{"formula": "SnGeS2", "sg": "Pmn2_1", "case": "Cl_S (next to 3 Sn), 1 of 16 replaced", "xc": "rev-vdW-DF2", "unit cell dimension a [Å]": 3.836, "unit-cell edge length b [Å]": 11.21, "unit cell dimension c [Å]": 4.209, "⟨d⟩ from the doped site to its 3 NNs [Å]": 2.898, "per-atom volume change ΔV/V0 [%]": -0.603}
{"formula": "HfVMo2", "sg": "P2/m", "xc": "PBEsol", "unit cell dimension a [Å]": 2.851, "unit-cell edge length b [Å]": 4.308, "unit cell dimension c [Å]": 5.244, "lattice angle β of the conventional cell [°]": 99.61}